Computed values

NaBaTeF [P4/nmm]
functional: the RPA on formation and cohesion (on r²SCAN's orbitals)
cohesive energy E_coh from ACFDT-RPA: 3.93 eV per atom
ΔEf^RPA: -2.50 eV per atom

In7Te [Fm-3m], (111) surface
functional: r²SCAN+rVV10
surface energy σ: 0.43 J m-2

ReTeS [F-43m]
functional: G0W0 from HSE06 with spin-orbit coupling
E_inv (G0W0, negative for inverted bands): 1.06 eV
G0W0 class margin: 1.06 eV

gadolinium nickel boride (GdNi₂B₂) [C2/c]
functional: r2SCAN
remark: the magnetic order is undecided
net spin moment: 1.44 μB per atom

Ba₂Sb₂O₇ [Imma]
functional: r²SCAN, harmonic
r2SCAN-calculated lowest optical vibrational frequency at Γ (minus sign for imaginary modes): 42 cm-1
largest vibrational wavenumber at the Brillouin-zone centre (r2SCAN, LO shift omitted): 735 cm-1
lowest r2SCAN vibrational frequency among modes that double the unit cell (negative for an imaginary mode): 46 cm-1
softest unstable phonon frequency calculated with the r2SCAN functional (negative, or 0 if there is none): 0 cm-1
max. phonon freq. (r2SCAN): 755 cm-1
r²SCAN mean phonon frequency: 324 cm-1

Cs₃SbH₂ [Pnma]
functional: diffusion Monte Carlo on cohesion (with LDA's fixed nodes)
cohesive energy E_coh from diffusion quantum Monte Carlo: 2.03 eV per atom

CuMnP2Se6 [P1]
functional: r²SCAN+rVV10
mean atomic volume: 22.6 Å³/atom

Th₃AsN₃(0001) surface [R-3]
functional: r2SCAN
surface energy σ: 1.07 J m-2